DFT-r2SCAN predicts that LT-zirconium molybdate (+2% axial strain along [001] at fixed cross-section) has an average distance from each atom to its closest neighbor of 1.785 Å, a shortest Mo nearest-neighbour distance of 1.690 Å and a first-shell Mo bond distance (max.) of 1.811 Å.

DFT-HSE06 gives InAlTe2 in Cm a calculated E_gap of 1.01 eV.

PBEsol+DMFT gives MoS3 in Imma (-2% biaxial strain in the (001) plane) a highest long-lived on-site d-electron moment in the paramagnetic (PM) phase of 0.422 μB, an instantaneous d-shell moment (maximum over sites) of 1.811 μB and a mass enhancement factor of 1.310.

HISS gives TiGaSi in Cmcm (+2.4% biaxial strain in the (001) plane) a near-Fermi-level density of states (DOS, window half-width ≈ 0.2 eV) of 0.314 states/eV per atom, a strain energy of 13.79 meV/atom and an average in-plane stress (σ_xx + σ_yy)/2 (tensile > 0) of 6.138 GPa.

AK13 gives CdZn3Be2Se2S2Te2 in P1 (remark: doubtful) a harmonic average of the effective mass of holes over crystal directions of 0.620 m0.

DFT-PBEsol gives SrCdNBr in R-3m an average volume per atom of 20.5 Å³/atom.

DFT-r2SCAN gives Ag4NaCl5 in I4/mmm (-0.75% uniaxial deformation along [001]) an average volume per atom of 21.4 Å³/atom.

DFT-r2SCAN gives SnPb3S2Se2 in Cmmm (remark: doubtful: the gap is so narrow that the bands may be crossed or inverted) a calculated minimum direct energy gap of 0.044 eV.